[r2SCAN] NpPu2N3 in Immm, #71: N(E_F) with SOC = 0.95 per eV per atom
[r2SCAN] Cs3Cu5O4 in P2_1/c, #14: convex hull distance ΔE_hull = 0.0 meV per atom, cohesive energy per atom = 3.69 eV/atom, ρ_calc = 4.69 g/cm^3
[r²SCAN+U+rVV10] elpasolite Cs2NaFeCl6: mean-field estimate of the ordering temperature = 11 K, asymptotic Curie temperature = -34 K, bandwidth of spin-wave excitations = 2.3 meV, maximum magnon velocity = 1.8 km/s
[r2SCAN] Rh3IrAl4 in Pmmm, #47: absorption cross section per unit volume of a small sphere in water from 400 to 700 nm = 17 μm²/μm³, absorption cross section per unit volume of a small sphere in water from 700 to 1350 nm = 7.1 μm²/μm³
[r2SCAN] β-NaHSO4: absolute value of eQV_zz/h at the hydrogen nucleus = 0.200 MHz, H NQR frequency ν_NQR (highest line) = 0.158 MHz, electric field gradient V_zz at S = 5.55 ×10²¹ V/m², (V_xx − V_yy)/V_zz at the S site = 0.22, absolute value of eQV_zz/h at the sulfur nucleus = 9.31 MHz, S NQR frequency ν_NQR (highest line) = 4.69 MHz
[r²SCAN+U] Sr2YGaCr2O7 in Ima2, #46: m_e* along a = 0.32 m₀, electron effective mass along c = 0.90 m₀, effective electron mass in the b direction = 0.94 m₀
[r²SCAN+U] Li4Sn3V5O16 in P1, #1: magnetic polarization J = 0.35 T
[r2SCAN] TlPt2Se3 in P-3m1, #164: electric field gradient V_zz at Tl = -16.0 ×10²¹ V/m², (V_xx − V_yy)/V_zz at the Tl site = 0.00, electric field gradient V_zz at Se = -11.1 ×10²¹ V/m², (V_xx − V_yy)/V_zz at the Se site = 0.02
[HSE06] C7H6N2S in P2_1/m, #11: calculated band gap = 4.16 eV
[r²SCAN + spin-orbit coupling] C4H6HgN8S2 in P21/c: spin splitting of the valence band = 0.00 meV, spin-splitting parameter α of the valence band = 0.00 eV Å, conduction band spin-splitting energy = 0.00 meV, spin-splitting coefficient α_CB = 0.00 eV Å
[r²SCAN+rVV10] WMoSe2S2 in P-6m2, #187: bulk modulus K = 55 GPa
[r²SCAN+rVV10] Cs2NaLaCl6 in C2/m, #12: electron effective mass for density of states calculations = 34 m₀, effective density of states in the conduction band at 300 K = 4.9e+21 per cm³, energy distance from the lowest conduction band to the next = 0.07 eV, hole effective mass m_p* = 3.1 m₀, density of states effective mass of holes = 9.5 m₀, effective density of states in the valence band at 300 K = 7.3e+20 per cm³